## In-Ga-O in the amorphous phase (In:Ga at. ratio 1:2), In atom (bonded to 5 O at 2.05 to 2.27 Å), defect-free, quenched sample 2
HSE06 on r2SCAN geometries results
remark: such values missed their lab check, which had only other elements; a learned potential made the glass
¹¹⁵In NQCC (C_Q): -325 MHz

## gas-phase reaction Hf(NMe2)3(OH) → Hf(NMe2)2(OH) + NMe2
a collision-limit estimate on ωB97M(2)//PBE0-D3(BJ) results
remark: not checked against measurements
maximum possible log10 k∞ at 200 °C, k∞ in s⁻¹: -24.0
maximum possible log10 k∞ at 300 °C, k∞ in s⁻¹: -16.4
maximum possible log10 k∞ at 400 °C, k∞ in s⁻¹: -11.1

## fluorinated monoclinic ZrO2(-111), with 18.0 F per nm², reaction Zr* + 4 F* + 2 Si(CH3)3(OCH3)(g) → Zr vacancy + ZrF2(OCH3)2(g) + 2 SiF(CH3)3(g) at a top Zr atom (originally bonded to already come out onto the surface, 6.4 Å from its site, and has 6 F), in a rebuilt form of the surface, 1.33 nm² cell
RPBE//r2SCAN+rVV10 results
remark: r2SCAN+rVV10 missed its lab check on which materials etch; the surface has many rebuilt forms, and lower ones may exist; the surface is metastable, as it has a lower form
overall reaction energy per removed atom: 0.59 eV

## SiH(NMe2)3 adsorbed on bare Cu(111), coverage 1.14 per nm², intact
r2SCAN+rVV10 results
E_def(surface): 0.02 eV
ΔE_def of the adsorbate: 0.21 eV
interaction energy of adsorbate and substrate frozen in their adsorbed geometries: -1.35 eV
nonlocal vdW term of the adsorption energy: -0.72 eV

## SrPdGe3 (I4mm), r2SCAN structure
r2SCAN meta-GGA results
Sharvin conductance per unit area through the (001) plane: 0.384 ×10¹⁵ S/m²
Sharvin conductance per unit area through the (100) plane: 0.525 ×10¹⁵ S/m²
Sharvin conductance per unit area through the (110) plane: 0.524 ×10¹⁵ S/m²
Sharvin conductance per unit area through the (101) plane: 0.511 ×10¹⁵ S/m²
Sharvin conductance per unit area through the (111) plane: 0.515 ×10¹⁵ S/m²

## α-AlF3 (R-3c), interstitial Mo
r2SCAN with HSE06 band edges results
remark: a lower state may be missing; less sure for a partly filled d or f shell; the host's gap may be too narrow
(+1/0) defect level above the top of the valence band: 7.42 eV
donor ionization energy (+1/0): 3.09 eV
acceptor ionization energy (0/−1): 8.68 eV
(0/−1) defect level below the bottom of the conduction band: 1.84 eV
(−1/−2) defect level above the top of the valence band: 10.20 eV
(−1/−2) defect level below the bottom of the conduction band: 0.31 eV

## amorphous multicomponent oxide with In, Ga and Zn cations in a mole ratio of 2:1:2, O atom (bonded to 1 In, 1 Ga and 1 Zn; 2.82 Å from the defect) at an O vacancy holding one H (charge -1; as H on metal; the missing O was bonded to 3 In; nearest metals In at 2.1 Å, In at 2.1 Å, In at 2.2 Å, Ga at 3.3 Å and In at 3.3 Å)
LAK on r2SCAN geometries results
remark: such values missed their lab check; a learned potential made the glass; metals trap two of the electrons, and in HSE06 such forms are almost never as stable as charge +1
C_Q (e²qQ/h) of ¹⁷O: 2.62 MHz

## bare Ru(0001), reaction Ru(EtCp)2 → C14H17Ru* + H* (by C-H scission; Ru(EtCp)2 = bis(ethylcyclopentadienyl)ruthenium) at a full inhibitor layer of pivalic acid (bound by tBuCOOH → C5H9O2* + ½ H2; 3.8 per nm²), less one molecule per cell,, 1.57 nm² cell, gas at 10 Pa
transition-state theory on optB88-vdW//r2SCAN+rVV10 results
remark: not checked against measurements; a higher saddle may lie on the way; an unconfirmed saddle; assumes that the H is carried off; the inhibitors move aside, over an unknown barrier; with estimated vibrations
log10 of the site-normalized net reaction rate in s⁻¹ at 150 °C, with competing channels neglected: -2.4
log10 of the site-normalized net reaction rate in s⁻¹ at 250 °C, with competing channels neglected: -2.3
log10 of the site-normalized net reaction rate in s⁻¹ at 350 °C, with competing channels neglected: -2.1

## near-interface C dangling bond backed by three Si, SiO2 on the polar faces of 4H-SiC, model 4, 0.8 Å into the 4H-SiC from interface 2, the C face, (000-1), of 4H-SiC against SiO2, total charge 0, reaction: C• + H2 → C-H + H
r2SCAN + harmonic transition-state theory results
remark: one path at one site in one model; only H's modes are counted; no tunnelling; the same calculation in HSE06 missed its lab check
factor by which the forward reaction is faster with hydrogen than with deuterium at 125 °C: 4.3
factor by which the forward reaction is faster with hydrogen than with deuterium at 400 °C: 2.8
kinetic isotope effect on the reverse rate constant, kH/kD, at 125 °C: 2.5
kinetic isotope effect on the reverse rate constant, kH/kD, at 400 °C: 2.0

## Mo(OH)Cl4 on a tetragonal MoSi2(110) surface terminated by both Mo and Si atoms
RPBE//rev-vdW-DF2 results
remark: the same calculation in rev-vdW-DF2 missed its lab check
formation energy (reference phases: Mo(s), HCl(g), H2O(g), H2(g)): -3.90 eV

## the gas-phase dissociative electron attachment e⁻ + SiH2ClBr → SiHClBr + H⁻
PBE0-D3(BJ)//ωB97X-D3(BJ) results
remark: not checked against measurements
thermochemical threshold Eth(0 K): 3.04 eV

## baddeleyite (ZrO2), oxygen divacancy, charge -1, spin 1/2, on the O site with 4 Zr at a mean 2.21 Å and the O site with 4 Zr at a mean 2.21 Å, about Ci symmetry, nucleus: O with 3 Zr at 2.06 to 2.12 Å, 2.06 Å from the atom with the most spin, mean of 2 alike
r2SCAN on HSE06 geometries results
remark: the sign means little, as η is near 1
¹⁷O CQ: -0.53 MHz

## glassy Ga2O3, O atom (bonded to 3 Ga; 2.94 Å from the defect) at an O vacancy holding one H (charge -1; as H on metal; the missing O was bonded to 3 Ga; nearest metals Ga at 1.3 Å, Ga at 1.8 Å, Ga at 2.5 Å, Ga at 3.0 Å and Ga at 3.1 Å)
HSE06 on r2SCAN geometries results
remark: such values missed their lab check; a learned potential made the glass; metals trap two of the electrons, and in HSE06 such forms are almost never as stable as charge +1
C_Q (e²qQ/h) of ¹⁷O: 5.32 MHz

## an isolated pair of neutral Se and Ba atoms, lowest electronic state found, head-on collision, by centre-of-mass energy
scalar-relativistic ωB97M-V results
remark: not checked against measurements
internuclear separation at closest approach for E = 1 eV: 2.038 Å
internuclear separation at closest approach for E = 3 eV: 1.957 Å
internuclear separation at closest approach for E = 10 eV: 1.777 Å
internuclear separation at closest approach for E = 30 eV: 1.532 Å
internuclear separation at closest approach for E = 100 eV: 1.221 Å
internuclear separation at closest approach for E = 300 eV: 0.937 Å

## a-InGaZnO (In:Ga:Zn = 3:1:1) with one O atom replaced by N, at an O site originally bonded to Zn at 2.00 Å, Zn at 2.06 Å, In at 2.12 Å, In at 2.21 Å, Fermi level at the conduction band minimum, against ½N2 and ½O2
HSE06 hybrid DFT results
remark: a learned potential made the glass; not checked against measurements, and a related check on crystals missed; one site in one model
defect formation energy, q = +1: 5.26 eV
defect formation energy, q = -1: 4.14 eV

## a bilayer of H-WSTe (S-W-Te from the bottom) on MoSe2 with its upper layer shifted 7/12 of the cell's long diagonal from AbA AbA stacking, sites lettered from the bottom, anions in capitals, strained to a common lattice, AbA BcB is at 1/3
r2SCAN+rVV10 results
remark: not checked against measurements
ΔE_tot w.r.t. AbA BcB stacking: 13.25 meV per unit cell
vertical distance between the nearest atomic planes of adjacent layers: 3.213 Å
out-of-plane potential difference (top minus bottom, in vacuum): 1475.3 mV

## wurtzite GaN (P63mc), Cl on N's site
r2SCAN with HSE06 band edges results
remark: a further charge may be stable
maximum stable charge state: 2 e
lowest stable charge state: 0.00 e

## gas-phase dissociative electron attachment e⁻ + AlMe(OtBu) → AlMe + OtBu⁻
ωB97M-V//ωB97X-D3(BJ) results
remark: not checked against measurements
thermochemical threshold Eth(0 K): 1.51 eV

## rock-salt YTe (Fm-3m), r2SCAN structure
r2SCAN + Boltzmann transport with a constant relaxation time results
remark: this method missed its lab check on Hall coefficients for a constant mean free path; without dispersion, so weakly bound layers or chains may lie too far apart; the lattice has imaginary phonons at 295 K in one or more functionals
weak-field ordinary Hall coefficient at 295 K: -2.85 ×10⁻¹⁰ m³/C

## the reaction Ni(CO)3* → Ni(CO)2* + CO* on Ni/Si-terminated NiSi(111)
RPBE//rev-vdW-DF2 results
remark: this method puts whole depositions too far uphill
reaction energy with each species adsorbed separately: -0.56 eV

## WO2F2⁺ → WO2F⁺ + F (gas phase)
ωB97M-V//ωB97X-D3(BJ) results
remark: not checked against measurements
energy change on dissociation at 0 K: 3.99 eV

## hydrogen-terminated silicon (110) with one Si-H bond per top-layer atom, etch step (*Si)(*SiH)2SiH + HCl(g) → (*Si)(*SiH)2SiCl + H2(g) (HCl replacing H), 1.25 nm² cell
HSE06-D3(BJ)//r2SCAN+rVV10 with a ωB97M-V cluster correction results
remark: r2SCAN+rVV10 missed its lab check on barriers
reaction barrier measured from the adsorbed initial state: 1.55 eV
relative TS energy (separated reactants = 0): 1.42 eV
activation energy of the reverse reaction starting from the adsorbed products: 1.53 eV

## the 180° domain wall on (11-20) in wurtzite InN, the armchair inversion boundary, at -2% biaxial strain across the polar axis
r2SCAN+rVV10 results
remark: one structure has almost no gap
average length of the bonds formed by In within a ferroelectric domain: 2.140 Å
d_mean(In) at the domain wall: 2.134 Å
average bond distance around In in the transition state of domain-wall migration: 2.128 Å

## Al–N bond cleavage in Al(OH)2(H2O)-NHAl(OH)2(H2O) (a cluster model of AlN) by Cl⁻ in aqueous solution, 3 further explicit waters, etchant at 1 mol/L, a path on which the metal first binds the new group
r2SCAN-D4/SMD//B3LYP-D4 results
remark: this method missed its lab check; in ωB97M-V/SMD it lies below a neighboring minimum, so is no barrier from that side; includes the metal's uptake of water; the metal may hold too few waters; forms with a further bridge, which can be much lower, were left out
Gibbs free energy change at 25 °C from the separated reactants to transition state 1 (Al-Cl bond-forming step): 7.0 kJ mol⁻¹

## (112)[1-10] symmetric tilt grain boundary in θ-CuAl2
r2SCAN meta-GGA results
remark: a lower structure may exist
distance from the center of the largest interstitial hole to the nearest nucleus: 2.33 Å

## the gas-phase reaction [La(NHtBu)3]2 → 2 La(NHtBu)3
a collision-limit estimate on ωB97M-V//PBE0-D3(BJ) results
remark: not checked against measurements
maximum possible log10 k∞ at 200 °C, k∞ in s⁻¹: -4.7
maximum possible log10 k∞ at 300 °C, k∞ in s⁻¹: -0.4
maximum possible log10 k∞ at 400 °C, k∞ in s⁻¹: 2.7

## MeCpH adsorbed on hydroxylated α-Al2O3(0001), with 15.3 bridging OH per nm², coverage 0.73 per nm², intact
rev-vdW-DF2//r2SCAN+rVV10 results
remark: not checked against measurements
binding energy to the surface (negative if bound): -0.58 eV

## Os (P6_3/mmc), freestanding [10-10]-oriented nanowire, 0.48 nm in diameter,, 6 atoms per repeat
PBEsol on rescaled r2SCAN geometries results
DOS at EF: 1.93 states/(eV atom)

## an adlayer of BH on W(110), 1.14 nm² cell
r2SCAN+rVV10//rev-vdW-DF2 results
average formation energy per adsorbed species at 0.9 per square nanometre, relative to BH3 and H2 in the gas phase: -2.13 eV
average formation energy per adsorbed species at 5.3 per square nanometre, relative to BH3 and H2 in the gas phase: -2.33 eV
average formation energy per adsorbed species at 7.9 per square nanometre, relative to BH3 and H2 in the gas phase: -2.25 eV
average formation energy per adsorbed species at 14.1 per square nanometre, relative to BH3 and H2 in the gas phase: -2.14 eV
average formation energy per adsorbed species at 16.7 per square nanometre, relative to BH3 and H2 in the gas phase: -1.97 eV
average formation energy per adsorbed species at 19.3 per square nanometre, relative to BH3 and H2 in the gas phase: -1.83 eV

## Mo2N (I41/amd), Mn migration by the vacancy mechanism, on Mo's site, paired with a vacancy of Mo
PBEsol on r2SCAN geometries results
remark: the same calculation in r2SCAN missed its lab check; the host's order may not be its lowest; the perfect host can distort, which makes this less sure; may not be converged with the cell's size; a lower path may be missing
activation energy of diffusion at a fixed vacancy concentration: 2.57 eV

## second transition state in the aqueous cleavage of the Ga-O bond of Ga(OH)2(H2O)-OIn(OH)2(H2O) (a cluster model of an oxide of In, Ga, Zn or Sn, such as IGZO or ITO) by HF, 3 further explicit waters, etchant at 1 mol/L, a path on which the metal first binds the new group; at this point: Ga-O breaks
B3LYP-D4/C-PCM results
gallium–oxygen separation along the bond to the leaving group: 2.978 Å
imaginary-mode frequency νi (magnitude): 62 cm⁻¹

## Ga-Zn-O in the amorphous phase (Ga:Zn at. ratio 5:1), Ga atom (bonded to 5 O; 3.66 Å from the defect) at interstitial H (charge +1; as a hydroxyl; nearest metals Zn at 2.4 Å, Ga at 2.6 Å, Ga at 2.6 Å, Zn at 2.8 Å and Zn at 2.8 Å)
r2SCAN meta-GGA results
remark: not checked against measurements; a learned potential made the glass; without the cell's charged background, about 0.2 eV higher per unit of positive charge; with the core hole its sign may differ
initial-state Ga 1s core-level shift (CLS) from the mean Ga binding energy in the defect-free film: -0.09 eV
initial-state Ga 1s core-level binding energy shift relative to the same atom in the defect-free structure: 0.23 eV